Computed values

compound & space group & functional & result \\
\hline
Li2CuAs & F-43m & r²SCAN+rVV10 & lowest optical phonon frequency at Γ 140 cm-1; highest optical phonon frequency for q → 0 including the nonanalytic term 407 cm-1; average frequency ω$_{avg}$ of the polar lattice vibrations 183 cm-1 \\
Cl$_4$PdTl$_2$ & P4/mmm, No. 123 & r²SCAN+rVV10 & lowest optical phonon frequency at Γ 39 cm-1; highest optical phonon frequency for q → 0 including the nonanalytic term 326 cm-1 \\
AuVO3 & C2/m & r²SCAN+rVV10 & lowest optical phonon frequency at Γ 53 cm-1; highest optical phonon frequency for q → 0 including the nonanalytic term 955 cm-1 \\
InKTe$_2$ & I4/mcm, No. 140 & r²SCAN+rVV10 & lowest optical phonon frequency at Γ 52 cm-1; highest optical phonon frequency for q → 0 including the nonanalytic term 190 cm-1 \\
Li$_2$O$_{15}$Si$_7$ & Aem2, No. 39 & r²SCAN+rVV10 & lowest optical phonon frequency at Γ 39 cm-1; highest optical phonon frequency for q → 0 including the nonanalytic term 1284 cm-1 \\
ZnCl2 & I-42d & r²SCAN+rVV10 & lowest optical phonon frequency at Γ 82 cm-1; highest optical phonon frequency for q → 0 including the nonanalytic term 327 cm-1; average frequency ω$_{avg}$ of the polar lattice vibrations 124 cm-1 \\
BiCl2F & P21/m & r²SCAN+rVV10 & lowest optical phonon frequency at Γ 13 cm-1; highest optical phonon frequency for q → 0 including the nonanalytic term 378 cm-1; average frequency ω$_{avg}$ of the polar lattice vibrations 39 cm-1 \\
Cl$_2$O$_3$TeZn$_2$ & Pccn, No. 56 & r²SCAN+D4 & lowest optical phonon frequency at Γ 15 cm-1; highest optical phonon frequency for q → 0 including the nonanalytic term 804 cm-1; minimum principal static dielectric constant ε$_s$,min 6.95 \\
indium oxyiodide (InOI) & Pmmn, No. 59 & r²SCAN+rVV10 & lowest optical phonon frequency at Γ 35 cm-1; highest optical phonon frequency for q → 0 including the nonanalytic term 601 cm-1 \\
Bi$_2$Cl$_3$O$_3$Y & Pmmn, No. 59 & r²SCAN+D4 & lowest optical phonon frequency at Γ 57 cm-1; highest optical phonon frequency for q → 0 including the nonanalytic term 561 cm-1; minimum principal static dielectric constant ε$_s$,min 10.37 \\
BO$_3$Sb & P2$_1$, No. 4 & r²SCAN+rVV10 & lowest optical phonon frequency at Γ 87 cm-1; highest optical phonon frequency for q → 0 including the nonanalytic term 1472 cm-1 \\
BeC$_4$Sc$_3$ & Immm, No. 71 & GGA-PBEsol & lowest optical phonon frequency at Γ 217 cm-1; highest Γ-point phonon frequency without LO–TO splitting 1151 cm-1; RMS phonon frequency 494 cm-1 \\
barium zincate (BaZnO$_2$) & P3$_1$21, No. 152 & r²SCAN+rVV10 & lowest optical phonon frequency at Γ 78 cm-1; highest optical phonon frequency for q → 0 including the nonanalytic term 640 cm-1; average frequency ω$_{avg}$ of the polar lattice vibrations 186 cm-1 \\
As$_2$Rb$_2$Zr & I$\bar{4}$2d, No. 122 & r²SCAN+rVV10 & lowest optical phonon frequency at Γ 18 cm-1; highest optical phonon frequency for q → 0 including the nonanalytic term 297 cm-1 \\
glaserite-type tripotassium sodium diselenate & - & r²SCAN+rVV10 & lowest optical phonon frequency at Γ 42 cm-1; highest optical phonon frequency for q → 0 including the nonanalytic term 967 cm-1 \\
B$_3$Be$_2$O$_{24}$P$_7$ & P$\bar{4}$, No. 81 & r²SCAN+rVV10 & lowest optical phonon frequency at Γ 90 cm-1; highest optical phonon frequency for q → 0 including the nonanalytic term 1342 cm-1 \\
F$_5$KLuNa & C2/m, No. 12 & r²SCAN+rVV10 & lowest optical phonon frequency at Γ -35 cm-1; highest optical phonon frequency for q → 0 including the nonanalytic term 492 cm-1 \\
CuMg2SbS4 & R3m & r²SCAN+rVV10 & lowest optical phonon frequency at Γ 46 cm-1; highest optical phonon frequency for q → 0 including the nonanalytic term 366 cm-1; lowest polar phonon frequency 46 cm-1; zero-frequency birefringence 2.55 \\
O$_6$TeTi$_2$ & P2$_1$, No. 4 & r²SCAN+D4 & lowest optical phonon frequency at Γ 91 cm-1; highest optical phonon frequency for q → 0 including the nonanalytic term 871 cm-1; minimum principal static dielectric constant ε$_s$,min 17.96 \\
CaF$_6$Sn & Fm$\bar{3}$m, No. 225 & r²SCAN+rVV10 & lowest optical phonon frequency at Γ -38 cm-1; highest optical phonon frequency for q → 0 including the nonanalytic term 651 cm-1 \\
AgC$_2$O$_2$ & C2/m, No. 12 & r²SCAN+rVV10 & lowest optical phonon frequency at Γ 45 cm-1; highest optical phonon frequency for q → 0 including the nonanalytic term 1804 cm-1 \\
cubic cesium hexabromostannate & - & r²SCAN+rVV10 & lowest optical phonon frequency at Γ 39 cm-1; highest optical phonon frequency for q → 0 including the nonanalytic term 229 cm-1; average frequency ω$_{avg}$ of the polar lattice vibrations 72 cm-1 \\
CdCsSe$_3$Y & Cmcm, No. 63 & r²SCAN+rVV10 & lowest optical phonon frequency at Γ 40 cm-1; highest optical phonon frequency for q → 0 including the nonanalytic term 226 cm-1 \\
Cl$_3$Rb & Pnma, No. 62 & r²SCAN+rVV10 & lowest optical phonon frequency at Γ 34 cm-1; highest optical phonon frequency for q → 0 including the nonanalytic term 367 cm-1 \\
CdLiP$_2$Sc & P3m1, No. 156 & r²SCAN+rVV10 & lowest optical phonon frequency at Γ 110 cm-1; highest optical phonon frequency for q → 0 including the nonanalytic term 429 cm-1 \\
BBeKO$_3$ & P6$_3$/m, No. 176 & r²SCAN+rVV10 & lowest optical phonon frequency at Γ 17 cm-1; highest optical phonon frequency for q → 0 including the nonanalytic term 1431 cm-1 \\
B$_2$F$_7$Rb & P$\bar{1}$, No. 2 & r²SCAN+rVV10 & lowest optical phonon frequency at Γ 41 cm-1; highest optical phonon frequency for q → 0 including the nonanalytic term 1367 cm-1 \\
Y2CI2 & P-3m1 & r²SCAN+rVV10 & lowest optical phonon frequency at Γ 59 cm-1; highest optical phonon frequency for q → 0 including the nonanalytic term 510 cm-1; average frequency ω$_{avg}$ of the polar lattice vibrations 119 cm-1 \\
HgRb$_2$Te$_2$ & C2/m, No. 12 & r²SCAN+rVV10 & lowest optical phonon frequency at Γ 14 cm-1; highest optical phonon frequency for q → 0 including the nonanalytic term 216 cm-1 \\
BiCdClSe$_2$ & C2/m, No. 12 & r²SCAN+rVV10 & lowest optical phonon frequency at Γ 33 cm-1; highest optical phonon frequency for q → 0 including the nonanalytic term 220 cm-1; average frequency ω$_{avg}$ of the polar lattice vibrations 63 cm-1 \\
Hf2GeN2I4 & Pm & r²SCAN+D4 & lowest optical phonon frequency at Γ 17 cm-1; highest optical phonon frequency for q → 0 including the nonanalytic term 654 cm-1 \\
AgCdLaP$_2$ & P3m1, No. 156 & r²SCAN+rVV10 & lowest optical phonon frequency at Γ 71 cm-1; highest optical phonon frequency for q → 0 including the nonanalytic term 296 cm-1 \\